Simulation summary

SiCl4 on a GaAs(110) slab terminated by one OH per top Ga atom and one H per top As atom, coverage 0.74 per nm², reacted: split into SiOHCl3 (with OH from the surface, unbound) and Cl (on Ga), 1 Si-Cl bond opened; r2SCAN+rVV10 (remark: not checked against measurements; the surface is metastable, as it has a lower form; other products may be lower); reactive adsorption energy from the gas (negative if exothermic) -1.88 eV
amorphous hydrogenated silicon carbonitride (a-SiCN:H) containing 21 at.% hydrogen (Si46N32C26H28 model), reaction Si-C + H2O → Si-OH + H-C of one molecule with one Si-C bond, at one 1.92 Å bond picked as typical, with the attacked Si bonded to 1 H, 1 N and 2 C, and the leaving C to 4 Si at angles of 97°, 111° and 119° to the bond; rev-vdW-DF2 on r2SCAN+rVV10 geometries (remark: not checked against measurements; the glass is a bond-switching model; this glass's gap and easiest reactions may be those of defects); energy of the molecule beside the bond before it reacts (relative to the free gas and the empty glass) -0.49 eV
Mo3Al intermetallic (Pm-3n), (210)-oriented surface, outer planes as cut: AlMo4/Mo/Al/Mo at depths of 0.0/0.6/1.1/1.7 Å; r2SCAN+rVV10//rev-vdW-DF2 (remark: not checked against measurements); surface energy (at mid-range chemical potentials) 3.59 J/m²
pristine Mo(110), MoCl5 adsorbed on a full inhibitor layer of butylphosphonic acid (bound by BuPO3H2 → PC4H10O3* + ½ H2; 5.9 per nm²), 1.54 nm² surface unit cell; r2SCAN+rVV10 (remark: not checked against measurements; the adsorbed precursor is ionized, so this holds only at about one per cell); molecular adsorption energy (negative if bound) -1.65 eV
O on As's site with added H near the interface of Al2O3 on As-terminated In0.5Ga0.5As(001), 4.4 Å below the upper Al2O3/As-terminated In0.5Ga0.5As(001) interface (interface 1), in the In0.5Ga0.5As; TASK (remark: one site in one model; a metastable level in HSE06; the same calculation in HSE06 missed its lab check); transition level above valence band of In0.5Ga0.5As (+1/0) 0.25 eV
bare α-Al2O3 (0001) substrate, I atom (in I3Si; bonded to Si, and to Al of the surface; one of 2 alike) of reacted SiI4 (split into I3Si (on Al and O) and I (on Al)), at a coverage of 0.73/nm²; PBEsol ΔSCF on r2SCAN+rVV10 geometries (remark: its lab check passed, but had no case like this; other products may be lower); core-level I 3d5/2 binding energy (from the vacuum level of the adsorbate-free surface, calibrated to one measured line) 625.94 eV
O-site vacancy in the amorphous phase of Ga2O3, realization no. 5 of the 180-atom cell; HISS + transition-state theory with r2SCAN prefactors (remark: a learned potential made the glass; not checked against measurements); activation energy of the defect's diffusivity (charge +2, 100 to 400 °C) 2.49 eV; log10 of the diffusivity's Arrhenius prefactor in cm²/s (charge +2, 100 to 400 °C) -0.4
GaMe3 adsorbed on a free monolayer of h-BN, coverage 0.74 per nm², intact; r2SCAN+rVV10; shortest nonbonded distance from adsorbate Ga to surface N 2.90 Å
yttrium-doped Al0.75Sc0.25N, rocksalt phase, doping level 16.7% of cation sites, σ = 0, single SQS configuration, Al28Sc12Y8N48; HSE06 on r2SCAN+rVV10 geometries (remark: this method missed its lab check); calculated band gap (counting any defect levels) 2.02 eV
dissociation of adsorbed CH3C(C)C(C)CH into adsorbed CH2C(C)C(C)CH and H on Ru(10-11); optB88-vdW//rev-vdW-DF2 (remark: the same calculation in rev-vdW-DF2 missed its lab check); activation barrier from the adsorbed reactant 0.62 eV
amorphous Ga-Zn mixed oxide with a molar Ga-to-Zn ratio of 1:2, O atom (bonded to 1 Ga and 3 Zn at 1.87 to 2.47 Å), pristine, quenched model 2; r2SCAN (remark: such values missed their lab check; a learned potential made the glass); quadrupole coupling C_Q of ¹⁷O -3.54 MHz; field-gradient asymmetry η 0.74
pristine W(110), reaction C5H14NSi* + H2O → SiMe3(NMe2) + OH* at a full inhibitor layer of (dimethylamino)trimethylsilane (bound by SiMe3(NMe2) → SiC5H14N* + ½ H2; 2.0 per nm²), lateral cell area 1.48 nm², under 10 Pa of gas; transition-state theory on rev-vdW-DF2//r2SCAN+rVV10 (remark: r2SCAN+rVV10 missed its lab check on layers' densities and losses); Arrhenius activation energy of the reaction from the adsorbed state (250 °C) 0.41 eV; log10 of the rate constant of the reaction from the adsorbed state in s⁻¹ (250 °C) 7.6; log10 of the reverse rate constant in s⁻¹ (250 °C) 4.1; Arrhenius activation energy of desorption of the gaseous product (250 °C) 0.85 eV; log10 of the rate constant of desorption of the gaseous product in s⁻¹ (250 °C) 11.2; log10 of the reaction probability per collision (250 °C) -6.7